First-principles data

formula; space group; functional; theoretical bandgap energy [eV]
Mg3CdAg2; P4/mmm; HSE06; 0.00